Calculations on Ce₃Ir₂B₂N₃ in No. 139 with r²SCAN yield an imaginary part of the interband dielectric function at 3 eV of 13 and an imaginary part of the interband dielectric function at 5 eV of 6.4.

Calculations on ScZrRhZn in P4mm with r²SCAN yield an imaginary part of the interband dielectric function at 3 eV of 9.3 and an imaginary part of the interband dielectric function at 5 eV of 9.4.

With r²SCAN, we obtain for SrMg2In2 in I4/mmm an imaginary part of the interband dielectric function at 0.5 eV of 24, an imaginary part of the interband dielectric function at 0.75 eV of 16, an imaginary part of the interband dielectric function at 1 eV of 13, an imaginary part of the interband dielectric function at 1.25 eV of 11, an imaginary part of the interband dielectric function at 1.5 eV of 24 and an imaginary part of the interband dielectric function at 2 eV of 18.

Calculations on Hf₄C₂Sb in No. 63 with r²SCAN yield an imaginary part of the interband dielectric function at 3 eV of 13 and an imaginary part of the interband dielectric function at 5 eV of 11.

With r²SCAN, we obtain for LaPdAgAu in R3m an imaginary part of the interband dielectric function at 3 eV of 9.4 and an imaginary part of the interband dielectric function at 5 eV of 6.6.

Calculations on Ho2RhGe2 in C2/m with r²SCAN yield an imaginary part of the interband dielectric function at 0.5 eV of 39, an imaginary part of the interband dielectric function at 0.75 eV of 32, an imaginary part of the interband dielectric function at 1 eV of 27, an imaginary part of the interband dielectric function at 1.25 eV of 21, an imaginary part of the interband dielectric function at 1.5 eV of 18 and an imaginary part of the interband dielectric function at 2 eV of 16.

With r²SCAN, we obtain for Zr₃Ru₂Ir in No. 123 an imaginary part of the interband dielectric function at 0.5 eV of 85, an imaginary part of the interband dielectric function at 0.75 eV of 43, an imaginary part of the interband dielectric function at 1 eV of 32, an imaginary part of the interband dielectric function at 1.25 eV of 25, an imaginary part of the interband dielectric function at 1.5 eV of 23 and an imaginary part of the interband dielectric function at 2 eV of 17.

With r²SCAN, we obtain for Ta₂Nb₆W in No. 2 an imaginary part of the interband dielectric function at 3 eV of 19 and an imaginary part of the interband dielectric function at 5 eV of 23.

Calculations on La₂Pd₄ZnP₃ in No. 115 with r²SCAN yield an imaginary part of the interband dielectric function at 0.5 eV of 73, an imaginary part of the interband dielectric function at 0.75 eV of 32, an imaginary part of the interband dielectric function at 1 eV of 19, an imaginary part of the interband dielectric function at 1.25 eV of 15, an imaginary part of the interband dielectric function at 1.5 eV of 15 and an imaginary part of the interband dielectric function at 2 eV of 13.

With r²SCAN, we obtain for Y₂Pd₄ZnAl₃ in No. 115 an imaginary part of the interband dielectric function at 0.5 eV of 110, an imaginary part of the interband dielectric function at 0.75 eV of 41, an imaginary part of the interband dielectric function at 1 eV of 23, an imaginary part of the interband dielectric function at 1.25 eV of 17, an imaginary part of the interband dielectric function at 1.5 eV of 14 and an imaginary part of the interband dielectric function at 2 eV of 7.7.

Calculations on Ti₂NiPdCu₂Al₂ in No. 115 with r²SCAN yield an imaginary part of the interband dielectric function at 0.5 eV of 20, an imaginary part of the interband dielectric function at 0.75 eV of 39, an imaginary part of the interband dielectric function at 1 eV of 46, an imaginary part of the interband dielectric function at 1.25 eV of 31, an imaginary part of the interband dielectric function at 1.5 eV of 21 and an imaginary part of the interband dielectric function at 2 eV of 15.

Calculations on Mg₅TiIr₆ in No. 71 with r²SCAN yield an imaginary part of the interband dielectric function at 0.5 eV of 121, an imaginary part of the interband dielectric function at 0.75 eV of 39, an imaginary part of the interband dielectric function at 1 eV of 20, an imaginary part of the interband dielectric function at 1.25 eV of 11, an imaginary part of the interband dielectric function at 1.5 eV of 8.5 and an imaginary part of the interband dielectric function at 2 eV of 16.